Calculated properties

Formula	Space group	System	Functional	Remark	Result
InGaZnO4 (amorphous, quench rate = 3 K/ps)	-	Ga atom (bonded to 4 O; 3.81 Å from the defect) at an O vacancy holding one H (charge -1; as H on metal; the missing O was bonded to 1 In, 1 Ga and 1 Zn; nearest metals Ga at 1.6 Å, In at 1.9 Å, Zn at 1.9 Å, Ga at 3.2 Å and In at 3.5 Å)	r²SCAN	such values missed their lab check; a learned potential made the glass; metals trap two of the electrons, and in HSE06 such forms are almost never as stable as charge +1; includes a lasting rearrangement of the glass	gallium-71 quadrupolar coupling C_Q -10.0 MHz; η_Q 0.60
zinc-blende InP	-	gallium interstitial, minimum-energy geometry along the jump path	r²SCAN	this method missed its lab check	diagonal component of the isotropic elastic dipole tensor, P_11 = P_22 = P_33 (charge state +1, E_F at VBM, positive for lattice expansion) 9.2 eV
zinc-blende CdTe	F-43m	interstitial Zn	DD-RSH-CAM	a further charge may be stable; a lower state may be missing; this method missed its lab check	highest stable charge state 2 e; minimum stable charge state 0.00 e
cubic Si	Fd-3m	Au interstitial at the 30° Shockley partial dislocation, Burgers vector 1/6⟨112⟩, line along ⟨110⟩, glide plane (111), core structure: glide set, with its core atoms paired along the line, one defect per 15.4 Å of line	r²SCAN	-	shortest bond length of Au at the dislocation core in the +1 charge state 2.52 angstrom; q_Löwdin(Au) at the dislocation core, defect charge q = +1 0.56 e; distance r from the core center, most stable site, charge state +1 0.5 angstrom; excess Voronoi volume of its most stable site in the clean dislocation core, for charge state +1 3.7 %
wurtzite-phase Al0.67Sc0.33N(0001) layer between two molybdenum (110) contacts held at the same potential	-	8 cation planes thick, ordered alloy with zigzag chains of the rarer cation, bcc Mo strained to fit the film, abrupt single-domain model, with 1/3 N added for each outermost cation at its top interface, polarized toward the top interface	LDA on r2SCAN+rVV10 geometries	not checked against measurements; includes any change in the interface's reconstruction	ΔE vs. the stoichiometric interface (ref. N2, 0 K, uncorrected) -2.36 eV per N added
adsorbate-free MgO(100)	-	ordered monolayer of the phosphonic acid C12H27O3P (R-PO(OH)2 → RPO3H* + H*, R = dodecyl, H* on a surface anion), packing density 3.79 molecules/nm², 1 per supercell	rev-vdW-DF2	-	number of gauche torsions along the tails, N_g 0 per cell; mean number of adsorbate–substrate bonds 2 per molecule; bond length ⟨r(O_mol–Mg_surf)⟩ 2.05 angstrom
ferroelectric orthorhombic HfO2	-	carbon at the oxygen position next to scandium at the hafnium position, lowest-energy structure taken separately for each charge	DD-r2SCAN	not checked against measurements	charge-state transition level (2+/3+) referenced to the VBM 3.11 eV; pressure coefficient of ε(+3/+2) − E_V -21 meV/GPa; rate of change with pressure of E_C − E_T for the (+3/+2) level 33 meV/GPa
amorphous mixed oxide of indium, gallium and zinc in the atomic proportions 10:1:1	-	In atom (bonded to 6 O at 2.01 to 2.40 Å), defect-free, melt-quenched sample 7	LAK on r2SCAN geometries	such values missed their lab check, which had only other elements; a learned potential made the glass	indium-115 quadrupolar coupling C_Q 255 MHz
HI* → H* + I* on (CH3)3CN-precovered Mo(110) (2.9 (CH3)3CN/nm²)	-	supercell area of 1.75 nm²	optB88-vdW//rev-vdW-DF2	the same calculation in rev-vdW-DF2 missed its lab check on clean surfaces' barriers; the saddle is mainly another motion than the bond's breaking	barrier height from the adsorbed reactant to the transition state 0.11 eV; reverse reaction barrier with respect to separately adsorbed products 2.71 eV
substitutional nitrogen (N_O) near the interface in an amorphous Al2O3-on-InGa3Zn2O8 stack, both layers amorphous	-	1.8 Å into the amorphous Al2O3 from interface 1, at a site bonded to 2 Al + 1 Ga, Fermi level at the VBM of amorphous InGa3Zn2O8, against N2 molecules and O2 molecules	r²SCAN	one site in one model; includes a wider rearrangement of the stack; not checked against measurements	E_f (q = +2) 3.00 eV
single Ir adatom at a B step (with a triangular microfacet) of fcc Co(111)	-	-	transition-state theory on RPBE	the same calculation in r2SCAN+rVV10 missed its lab check on barriers; the adatom is metastable, as it's lower once it enters or rearranges the surface	interlayer mass-transport rate per path, hopping mechanism, downward, at 25 °C 2.5e-05 s⁻¹; interlayer mass-transport rate per path, hopping mechanism, downward, at 100 °C 0.061 s⁻¹; interlayer mass-transport rate per path, hopping mechanism, downward, at 250 °C 440 s⁻¹; interlayer mass-transport rate per path, hopping mechanism, downward, at 400 °C 60000 s⁻¹
amorphous Ga-Zn-O with Ga:Zn = 1:2	-	Zn atom (bonded to 5 O; 3.25 Å from the defect) at interstitial H (charge -1; as a hydroxyl; nearest metals Zn at 2.4 Å, Zn at 2.4 Å, Ga at 2.5 Å, Zn at 2.9 Å and Zn at 3.1 Å)	LAK on r2SCAN geometries	such values missed their lab check; a learned potential made the glass; metals trap two of the electrons, and in HSE06 such forms are almost never as stable as charge +1; includes a lasting rearrangement of the glass	C_Q(⁶⁷Zn) -11.5 MHz
the gas-phase protolysis WO2(OH)Cl + H2O → WO2(OH)2 + HCl	-	-	ωB97X-D3(BJ)	-	W-O bond length in the first product (bond formed by the reaction) 1.88 angstrom; Mayer bond order (MBO) of the newly formed W–O bond in the first product 1.07; net atomic charge of W in the first product by Hirshfeld partitioning 0.91 e; H-Cl bond length in the second product (bond formed by the reaction) 1.28 angstrom; Mayer bond order (MBO) of the newly formed H–Cl bond in the second product 0.99
Sn-alloyed polar Pca2₁ ZrO2 with Sn on 6.25% of cation sites	-	coherent with the (111) plane of the polar phase at +2% biaxial strain, in its own most stable orientation, one SQS supercell (Zr30Sn2O64)	r2SCAN+rVV10	-	Sn effective coordination number 5.9; average bond length l_av of Sn 2.090 angstrom; Zr effective coordination number 6.5; average bond length l_av of Zr 2.149 angstrom; O effective coordination number 3.3; average bond length l_av of O 2.146 angstrom
MgZnO2 (Pmc21) with Ce on 3.12% of the Zn sites (6.6×10²⁰ cm⁻³)	-	ordered alloy, periodic array of neutral dopants, at the undoped r2SCAN lattice, no spin-orbit coupling	TASK on r2SCAN geometries	not checked against measurements	electron Fermi energy referenced to the conduction band edge 0.652 eV
amorphous In-Zn-O with In:Zn = 1:1	-	In atom (bonded to 6 O; 3.88 Å from the defect) at an O vacancy with one H 4.1 Å away (charge -1; as H on metal; the missing O was bonded to 2 In and 2 Zn; the metals nearest to the vacant site are Zn at 1.6 Å, In at 1.8 Å, In at 2.5 Å, In at 3.1 Å and Zn at 3.3 Å)	r²SCAN	not checked against measurements; a learned potential made the glass; metals trap two of the electrons, and in HSE06 such forms are almost never as stable as charge +1; without the cell's charged background, about 0.2 eV higher per unit of positive charge; with the core hole its sign may differ	initial-state ΔBE(In 1s) vs. the In mean in the defect-free film -0.23 eV; change in the atom's initial-state In 1s binding energy on introducing the defect 0.05 eV